According to HSE06, Zn_Hf near the a-HfO2/a-InGaZnO4 interface (layer: amorphous HfO2, distance from interface 2: 2.6 Å, bonded atoms: 6 O) (remark: one site in one model) has a net spin moment (charge state +2) of 0.00 μB, a length of the Zn atom's shortest bond, to O (charge state +2) of 1.879 Å and an intrinsic atomic orbital (IAO) charge of the Zn atom (charge state +2) of 1.52 e.
According to HSE06, Hf substituting for Mo next to O substituting for S in free-standing single-layer 2H-MoS2 (remark: such sites, shapes and spins missed their lab check) has a net spin moment (charge +1) of 1 μB, a distance from the Hf atom to its nearest neighbour, O (charge +1) of 2.04 Å, a Bader charge of the Hf atom (charge +1) of 2.13 e, a distance from the O atom to its nearest neighbour, Hf (charge +1) of 2.04 Å, a Bader charge of the O atom (charge +1) of -1.16 e and a distance from the Hf atom to its nearest neighbour, O (charge 0) of 2.06 Å.
According to HSE06, Ge on Si's site near the interface of SiO2 on Si0.75Ge0.25(001) strained to Si (5.5 Å into the amorphous SiO2 from interface 2, at a site bonded to 4 O) (remark: one site in one model) has a net spin moment (charge state 0) of 0.00 μB, a length of the Ge atom's shortest bond, to O (charge state 0) of 1.719 Å and an intrinsic atomic orbital (IAO) charge of the Ge atom (charge state 0) of 1.74 e.
According to HSE06, an O vacancy with 2 N in place of 2 O beside it near the interface of Al2SiO5 on GaN(0001) (amorphous Al2SiO5 on GaN(0001) (Ga face), interface no. 1, 0.8 Å from the interface into the Al2SiO5) (remark: one site in one model; its depth differs with its charge) has a net spin moment (charge state -1) of 1 μB and a largest Hirshfeld spin of one atom, on Ga (charge state -1) of 0.48 μB.
According to HSE06, a Si vacancy–H complex near the HfO2/Si(001) interface (3.1 Å deep in Si, interface 1, top HfO2/Si(001) interface) (remark: one site in one model; the passivant doesn't stay bonded at the defect; the defect moves or rebonds away from this site; its depth differs with its charge) has a net spin moment (charge state +2) of 1 μB, a length of the H atom's shortest bond, to O (charge state +2) of 0.963 Å, an intrinsic atomic orbital (IAO) charge of the H atom (charge state +2) of 0.39 e and a largest Hirshfeld spin of one atom, on Si (charge state +2) of 0.53 μB.
At the HSE06 level, an N vacancy with added H near the Al2O3/GaN(0001) interface (in the GaN, 4.1 Å away from interface 1 with Al2O3, gallium face (0001)) (remark: one site in one model; the passivant doesn't stay bonded at the defect; its depth differs with its charge) shows a net spin moment (charge state +3) of 1 μB, a length of the H atom's shortest bond, to N (charge state +3) of 1.008 Å, an intrinsic atomic orbital (IAO) charge of the H atom (charge state +3) of 0.25 e and a largest Hirshfeld spin of one atom, on Ga (charge state +3) of 0.21 μB.
At the HSE06 level, C on Si's site with added F near the interface of nitrided SiO2 on the polar faces of 4H-SiC (5.8 Å from interface 1 into the 4H-SiC, Si-face (0001) 4H-SiC in contact with nitrided SiO2) (remark: one site in one model) shows a net spin moment (charge state +1) of 0.00 μB.
According to HSE06, an Al vacancy near the interface of pseudomorphic Al0.25Ga0.75N on GaN(0001) (1.0 Å into the Al0.25Ga0.75N from interface 2, the N face, (000-1), of GaN against Al0.25Ga0.75N, at a site bonded to 4 N) (remark: one site in one model; the defect moves or rebonds away from this site) has a net spin moment (charge state +3) of 0.00 μB and a shortest distance across the vacancy, N-N (charge state +3) of 1.26 Å.
At the HSE06 level, interstitial H in the near-interface region of the HfO2/Ga-terminated GaAs(001) system (0.1 Å into the amorphous HfO2 from interface 2, the lower cation-terminated (001) face of GaAs against HfO2, bonded to 1 O at charge +1, bonded to 1 Ga + 1 Hf at charge -1) (remark: one site in one model) shows a net spin moment (charge state +1) of 0.00 μB, a length of the H atom's shortest bond, to O (charge state +1) of 0.977 Å and an intrinsic atomic orbital (IAO) charge of the H atom (charge state +1) of 0.37 e.
At the HSE06 level, O interstitial near the amorphous ZrO2/amorphous Al2O3 interface (2.7 Å from interface 1 inside amorphous Al2O3, coordinated by 1 Al + 1 O in the +2 charge state and by 2 Al + 1 Zr in the -2 state) (remark: one site in one model) shows a net spin moment (charge state +1) of 1 μB, a length of the O atom's shortest bond, to O (charge state +1) of 1.293 Å, an intrinsic atomic orbital (IAO) charge of the O atom (charge state +1) of -0.20 e and a largest Hirshfeld spin of one atom, on O (charge state +1) of 0.48 μB.
According to HSE06, H at an interstitial site near the interface between HfO2/SiO2 and strained Si0.5Ge0.5(001) (in-plane lattice parameter of Si) (0.6 Å into the amorphous SiO2 from interface 1, the upper (001) face of Si0.5Ge0.5 against SiO2, bonded to 1 Ge + 1 Si at charge +1, bonded to 1 Si at charge -1) (remark: one site in one model; its rebonding leaves an atom further out short of a bond) has a net spin moment (charge state 0) of 1 μB, a length of the H atom's shortest bond, to Si (charge state 0) of 1.481 Å, an intrinsic atomic orbital (IAO) charge of the H atom (charge state 0) of -0.18 e and a largest Hirshfeld spin of one atom, on Ge (charge state 0) of 0.45 μB.
At the HSE06 level, interstitial O near the interface of amorphous HfO2 on amorphous Al2O3 (1.5 Å into the amorphous Al2O3 from interface 1, bonded to 2 O at charge +2, bonded to 2 Al + 1 Hf at charge -2) (remark: one site in one model) shows a net spin moment (charge state +2) of 0.00 μB, a length of the O atom's shortest bond, to O (charge state +2) of 1.379 Å and an intrinsic atomic orbital (IAO) charge of the O atom (charge state +2) of 0.02 e.
According to HSE06-D3(BJ) on r2SCAN+rVV10 geometries, one Ne atom on free-standing graphene with a four-atom hole (one C and its three neighbours) (activated complex for permeation) (remark: the spin state depends on the k-mesh) has a net spin moment of 2 μB.
According to r2SCAN+rVV10, Br (one atom) on suspended graphene with a 21.8° tilt boundary of pentagons and heptagons (in its as-landed position) (remark: the spin state depends on the k-mesh) has a net spin moment of 0.98 μB.
According to HSE06, a Ga vacancy near the interface of SiO2 on the polar faces of GaN (6.0 Å into the GaN from interface 1, the Ga face, (0001), of GaN against SiO2, at a site bonded to 4 N) (remark: one site in one model; the defect moves or rebonds away from this site) has a net spin moment (charge state +4) of 1 μB, a shortest distance across the vacancy, N-N (charge state +4) of 1.42 Å and a largest Hirshfeld spin of one atom, on N (charge state +4) of 0.42 μB.
According to HSE06, a-La2O3/a-SiO2 interface with a nearby oxygen vacancy (layer: amorphous La2O3, distance from interface 1: 2.4 Å, bonded atoms: 3 La) (remark: one site in one model) has a net spin moment (charge state 0) of 0.00 μB and a shortest distance across the vacancy, La-La (charge state 0) of 4.02 Å.
According to HSE06, a Si dangling bond (backed by three O) with added O near the interface of SiO2 on Si(110) (4.3 Å deep in a-SiO2, measured from interface 2) (remark: one site in one model) has a net spin moment (charge state -1) of 0.00 μB, a length of the O atom's shortest bond, to Si (charge state -1) of 1.528 Å and an intrinsic atomic orbital (IAO) charge of the O atom (charge state -1) of -1.04 e.
According to RPBE-D3(0) on r2SCAN+rVV10 geometries, one O2 molecule on free-standing graphene with a divacancy whose 4 rim atoms are replaced by O (at the transition state for passing through) has a net spin moment of 2 μB.
At the HSE06 level, a vacant O site near the interface of the Hf0.5Zr0.5O2/SiO2 stack on the (001) face of Si (1.0 Å deep in a-SiO2 on the lower Si(001) face, interface 4, 2 Si neighbours) (remark: one site in one model) shows a net spin moment (charge state 0) of 0.00 μB and a shortest distance across the vacancy, Si-Si (charge state 0) of 2.43 Å.
According to HSE06, interstitial O near the interface of Si2N2O on Si(001) (2.6 Å into the amorphous Si2N2O from interface 2, bonded to 3 Si at charge 0, bonded to 3 Si at charge -2) (remark: one site in one model) has a net spin moment (charge state -2) of 0.00 μB, a length of the O atom's shortest bond, to Si (charge state -2) of 1.780 Å and an intrinsic atomic orbital (IAO) charge of the O atom (charge state -2) of -0.92 e.
At the HSE06 level, V_Al near the Si3N4/Al0.25Ga0.75N interface on the polar faces of Al0.25Ga0.75N (5.8 Å from interface 1 toward the Al0.25Ga0.75N bulk, metal-polar (0001) Al0.25Ga0.75N/Si3N4 boundary, bonds to 4 N) (remark: one site in one model; the defect moves or rebonds away from this site) shows a net spin moment (charge state +3) of 0.00 μB and a shortest distance across the vacancy, N-N (charge state +3) of 1.26 Å.
According to HSE06, interstitial indium near the interface between amorphous SiO2 and amorphous InGaZnO4 in model 2 (distance to interface 2 = 3.7 Å, in a-SiO2, CN(O) = 4 at q = +3, CN(O) = 1 at q = +1) (remark: one site in one model) has a net spin moment (charge state +3) of 0.00 μB, a length of the In atom's shortest bond, to O (charge state +3) of 1.955 Å and an intrinsic atomic orbital (IAO) charge of the In atom (charge state +3) of 1.39 e.
At the HSE06 level, C_N (inner site) in free-standing monolayer WSi2N4 (remark: such sites, shapes and spins missed their lab check) shows a net spin moment (charge -1) of 0.0 μB, a distance from the C atom to its nearest neighbour, Si (charge -1) of 1.77 Å and a Bader charge of the C atom (charge -1) of -1.83 e.
At the HSE06 level, interstitial O near the interface of monoclinic HfO2(001) on amorphous SiO2 (2.1 Å into the monoclinic HfO2 from interface 1, bonded to 1 O at charge +2, bonded to 1 Hf + 2 Si at charge -2) (remark: one site in one model) shows a net spin moment (charge state -1) of 1 μB, a length of the O atom's shortest bond, to Hf (charge state -1) of 2.118 Å, an intrinsic atomic orbital (IAO) charge of the O atom (charge state -1) of -0.59 e and a largest Hirshfeld spin of one atom, on O (charge state -1) of 0.50 μB.
According to HSE06, an H interstitial near the interface of pseudomorphic Al0.25Ga0.75As with GaAs(001) (2.8 Å into the Al0.25Ga0.75As from interface 1, bonded to 1 As + 1 Ga at charge +1, bonded to 1 Al at charge -1) (remark: one site in one model) has a net spin moment (charge state -1) of 0.00 μB, a length of the H atom's shortest bond, to Al (charge state -1) of 1.690 Å and an intrinsic atomic orbital (IAO) charge of the H atom (charge state -1) of -0.25 e.
According to r2SCAN, one Sb interstitial in hydrogenated amorphous silicon carbide, a-SiC:H, at 42% H (q = +1, ensemble mean over amorphous models, lowest-energy site in each) (remark: the glass is a bond-switching model) has a net spin moment of 0.0 μB.
According to HSE06+D3(BJ), interstitial oxygen close to the interface of a-HfO2 on 1L MoS2 (0.2 Å into the monolayer MoS2 from interface 2, bonded to 1 Hf + 1 S at charge 0, bonded to 1 H + 2 Hf at charge -2) (remark: one site in one model; the defect moves or rebonds away from this site; its depth differs with its charge) has a net spin moment (charge state -2) of 0.00 μB, a length of the O atom's shortest bond, to H (charge state -2) of 0.989 Å and an intrinsic atomic orbital (IAO) charge of the O atom (charge state -2) of -0.75 e.
According to HSE06, V_Si near the Si3N4/Si(111) interface (4.6 Å on the Si side of interface 1, site bonded to 4 Si atoms) (remark: one site in one model) has a net spin moment (charge state 0) of 0.00 μB and a shortest distance across the vacancy, Si-Si (charge state 0) of 2.79 Å.
At the HSE06 level, Ga interstitial near the amorphous Al2O3/amorphous InGaZn4O7 interface (0.2 Å from interface 1 on the a-Al2O3 side, q = +3: 4 O neighbours, q = +1: 3 O + 2 Zn neighbours) (remark: one site in one model) shows a net spin moment (charge state +1) of 0.00 μB, a length of the Ga atom's shortest bond, to O (charge state +1) of 1.894 Å and an intrinsic atomic orbital (IAO) charge of the Ga atom (charge state +1) of 0.25 e.
According to r2SCAN, an interstitial Rh atom in Si-rich hydrogenated amorphous silicon nitride (a-SiN:H) containing 13 at.% H (total charge 0, sample mean over the set of cells) (remark: the glass is a bond-switching model) has a net spin moment (at the start of migration) of 1 μB, a distance from Rh to its nearest atom (at the start of migration) of 2.17 Å and a strain energy of the glass (at the start of migration) of 2.92 eV.
According to HSE06, an N dangling bond (backed by two Si) near the interface of Si3N4 on GaN(1-100) (3.4 Å into the amorphous Si3N4 from interface 2) (remark: one site in one model) has a net spin moment (charge state 0) of 1 μB, a length of the N atom's shortest bond, to Si (charge state 0) of 1.765 Å, an intrinsic atomic orbital (IAO) charge of the N atom (charge state 0) of -0.81 e and a largest Hirshfeld spin of one atom, on N (charge state 0) of 0.71 μB.
According to HSE06, a missing Si atom near the Al2O3/4H-SiC(0001) interface (Si face ((0001)) of 4H-SiC in contact with Al2O3, interface 1, 0.8 Å in on the 4H-SiC side, 3 C + 1 O neighbours bonded) (remark: one site in one model; the defect moves or rebonds away from this site) has a net spin moment (charge state -3) of 1 μB, a shortest distance across the vacancy, O-C (charge state -3) of 2.80 Å and a largest Hirshfeld spin of one atom, on O (charge state -3) of 0.35 μB.